* AlB3N4 (P-6m2), P = 0.5 GPa: r2SCAN+D4 volume 10.5 Å3/atom
* In6GaSb7 (R3m), biaxially strained by +0.8% in the (0001) plane: r²SCAN (remark: doubtful) near-Fermi-level density of states (DOS, window half-width ≈ 0.4 eV) 0.035 states/eV per atom
* BaMnAsCl (Cm), biaxially strained by +1.2% in the (001) plane: LDA magnetization M 0.00 μB per atom
* TaMo3S5Se3 (P3m1), +3% biaxial strain in the (0001) plane: r2SCAN+D3(BJ) (remark: doubtful) magnetization M 0.06 μB per atom
* Ge2SbScSe5 (P3m1): PBE calculated bandgap energy 0.59 eV
* YLuTa2O8 (P2), biaxially strained by -1.2% in the (010) plane: r²SCAN calculated bandgap energy 4.56 eV
* PtNi3GeSi3 (Pm), +2% uniaxial strain along [100], other dimensions held: r²SCAN mean NN distance 2.317 Å, shortest Ni–neighbor distance in the first coordination shell 2.251 Å, longest Ni–X distance (X = first-shell neighbor) 2.859 Å
* Na2TlFeF6 (P21/c): PBE+U formation energy per atom -2.70 eV atom⁻¹
* Pt10AuAlP2 (Pmmm), biaxially strained by +1.5% in the (001) plane: PBE volume 15.8 Å3/atom
* CsAlSe2 (Fd-3m): PBE (remark: doubtful) hole effective mass (harmonic mean over directions) 0.791 m₀
* InGaSe2, free-standing 2D crystal: revPBE calculated bandgap energy 1.35 eV
* WPtSi (Pnma): r²SCAN (remark: doubtful: it includes the strain energy of another functional's geometry) formation energy per atom -0.27 eV atom⁻¹
* W3MoGe3Si5 (Cm), -0.8% [001] uniaxial strain: PBE lattice parameter a 8.033 Å, b 4.630 Å, cell length c 9.189 Å, mass density 9.774 g cm⁻³, mean NN distance 2.616 Å, shortest W–neighbor distance in the first coordination shell 2.593 Å
* CuSn2ZnO4 (P4mm), at 1 GPa: PBE+D3(BJ) near-Fermi-level density of states (DOS, window half-width ≈ 0.2 eV) 0.229 states/eV per atom
* CdP2SnS6, free-standing 2D crystal: PBEsol lattice parameter a 6.370 Å, mean NN distance 2.189 Å, height difference Δz between the highest and lowest atoms 3.403 Å
* V2O5 (Pmmn): LDA lattice parameter a 3.526 Å, b 11.63 Å, cell length c 3.964 Å, mass density 3.717 g cm⁻³, mean NN distance 1.689 Å, shortest O–neighbor distance in the first coordination shell 1.592 Å [measured: a = 11.52 Å (oP14, on the paper's own axes), density = 3.35 g/cm³ (orthorhombic)]
* NbMo3S8 (Pmm2), +1.5% uniaxial strain along [001]: LDA near-Fermi-level density of states (DOS, window half-width ≈ 0.4 eV) 0.234 states/eV per atom
* Dion–Jacobson RbLaTa2O7, biaxially strained by +3% in the (110) plane: PET-OMAD-S (machine-learned potential) strain energy E_s 10.72 meV per atom, mean in-plane normal stress in the tension-positive convention 3.552 GPa
* NiCu3 (Pm-3m): LDA volume 10.6 Å3/atom
* WMoS2Se2 (P-6m2): GFN1-xTB (tight binding) (remark: doubtful: it relaxed to a cell whose proportions differ from the given one's by over 8%) conduction-band effective mass 0.83 m₀
* Ti2Nb3CrN6 (P3m1), +2% [11-20] uniaxial strain, lateral dimensions fixed: PBEsol mean NN distance 2.118 Å, shortest Cr–neighbor distance in the first coordination shell 2.057 Å, longest Cr–X distance (X = first-shell neighbor) 2.092 Å
* GeSSe, free-standing 2D crystal: PBE (remark: doubtful: the gap is so narrow that the bands may be crossed or inverted) calculated minimum direct energy gap 0.280 eV
* SnGeN2 (I-42d): PBE formation energy per atom 0.40 eV atom⁻¹
* Rb2VCS (P-6m2): PBEsol calculated bandgap energy 0.00 eV